First-principles data

Q: What does r²SCAN give for a (110)-oriented film of AlPt (thickness ≈ 9 Å, In substituted for the outermost Al)?
A: The density of states within about 0.2 eV of the Fermi level is 0.444 states/eV per atom.

Task: estimate the r²SCAN result for ScNa2SbS4 (space group P2/m).
Answer: bulk modulus 52 GPa

Task: estimate the HSE06 result for Ni3Pd3Co2 (space group Cm).
Answer: density of states within about 0.4 eV of the Fermi level 0.297 states/eV per atom, spin polarisation near the Fermi level -30.63 % and largest spin moment on one atom 2.298 μB

Q: What does r²SCAN give for geikielite (TiMgO3) (space group R-3)?
A: The calculated band gap is 4.06 eV.
In the lab, it shows a band gap of 3.7 eV (298 K).

Task: estimate the rMS-RPBEl result for GaPt4Pd2La2 (space group C2).
Answer: density of states within about 0.4 eV of the Fermi level 0.360 states/eV per atom

Task: estimate the HISS result for ZnPd4Ti2Mg (space group R-3m).
Answer: density of states within about 0.4 eV of the Fermi level 0.561 states/eV per atom

Task: estimate the r²SCAN+D4 result for a neutral vacancy on the P sublattice (3-fold site) in Zn2Cu2Ca3P4 (space group P-3m1) (33-atom supercell, referenced to the pure elements).
Answer: formation energy 4.70 eV

Q: What does MACE-MPA-0 (machine-learned potential) give for CaBaAsP (space group P3m1)?
A: The bulk modulus is 40 GPa.

Task: estimate the r²SCAN result for Zn2PdCaGe (space group C2).
Answer: density of states within about 0.4 eV of the Fermi level 0.438 states/eV per atom

Q: What does GGA-PBEsol give for Au substituting for Rh (site 1 of 2) in IrRh3 (space group I4/mmm) (1 in 24)?
A: The density of states within about 0.4 eV of the Fermi level is 1.182 states/eV per atom.

Q: What does GGA-PBEsol give for a neutral Ga-on-Ge antisite (5-fold site) in Ba2AgGa4Ge3 (space group P-4m2) (30-atom cell)?
A: The density of states within about 0.4 eV of the Fermi level is 0.351 states/eV per atom.

Task: estimate the LDA result for Hf substituting for Nb in Nb2GaC MAX phase (space group P63/mmc) (1 in 16).
Answer: density of states within about 0.4 eV of the Fermi level 0.404 states/eV per atom

Q: What does rev-vdW-DF2 give for Bi3Ba2SbO8 (space group Cm)?
A: The density is 6.822 g/cm³, the mean distance to the nearest neighbour is 2.147 Å, the lattice constant a is 19.62 Å, the lattice constant b is 4.411 Å, the lattice constant c is 6.508 Å and the β of the conventional cell is 95.70 °.

Q: What does GGA-PBEsol give for Al3NbTi2 (space group Cmmm)?
A: The elastic Debye temperature is 508.2 K.

Task: estimate the HISS result for Ni substituting for Si (site 2 of 3) in Mg9Si5 (space group P63/m) (1 in 10).
Answer: density of states within about 0.4 eV of the Fermi level 0.162 states/eV per atom

Task: estimate the DD-RSH-CAM result for a substitutional Co impurity at the Sn site in ilmenite-type SnZnO3 (space group R-3) (1/8 substitution).
Answer: calculated gap between filled and empty levels 4.594 eV, net spin moment of the cell 5 μB and largest spin moment on one atom 3.646 μB

Task: estimate the GGA-PBEsol result for Ag substituting for Pd in BaPdCl4 (space group Pbcn) (1 in 4).
Answer: net spin moment of the cell 1 μB and largest spin moment on one atom 0.341 μB

Q: What does PET-OMAD-S (machine-learned potential) give for a neutral C-on-B antisite in YRhBC (space group P4/nmm) (32-atom cell, from the pure elements)?
A: The formation energy is 0.76 eV.

Task: estimate the HSE06 result for Al2Cu3Ti5 (space group P3m1).
Answer: density of states within about 0.4 eV of the Fermi level 0.522 states/eV per atom

Task: estimate the optB88-vdW result for Sr substituting for K in K2HfTaO6 (space group Fm-3m) (1 in 8).
Answer: density of states within about 0.4 eV of the Fermi level 0.408 states/eV per atom

Task: estimate the M06-SX result for a neutral vacancy on the Ti sublattice in HfTiCrN3 (space group P3m1) (supercell size: 24 atoms) (remark: not the ground state).
Answer: net spin moment of the cell 10 μB and largest spin moment on one atom 2.939 μB

Task: estimate the HSE06 result for Bi3Sn4In4Sb (space group P-43m).
Answer: calculated band gap 0.00 eV

Q: What does GGA-PBEsol give for a (10-10)-oriented AlZr6As2 surface (space group P-62m) (d_slab = 12.7 Å)?
A: The work function is 3.56 eV.

Task: estimate the r²SCAN+rVV10 result for a neutral Nb-on-La antisite in Ba2LaNbO6 (space group P21/c) (40-atom cell, from the pure elements) (remark: doubtful: it includes the strain energy of another functional's geometry).
Answer: formation energy 3.21 eV